DFT results

| Formula | Space group | Case | Theory | Result |
|---|---|---|---|---|
| GeSn4SiN8 | Pm | - | PBEsol | crystal density 5.531 g cm⁻³; mean NN distance 1.893 Å; lattice parameter a 8.486 Å; b-axis length 3.270 Å; cell parameter along the c axis 8.527 Å; cell angle beta (conventional cell) 119.3 deg |
| Sc4SeTe5 | Cm | sheet, 1 layer | vdW-DF | E_vac − E_CBM 4.8 eV |
| hafnium disilicide | Fddd | (100) surface plane, 3.8 Å film | PBEsol | surface energy σ 2.1 J/m² |
| Pd₃Gd | Pm3̄m | (111) surface plane, 9.4 Å film | PBE | largest local spin magnetic moment μ_spin 7.133 μB |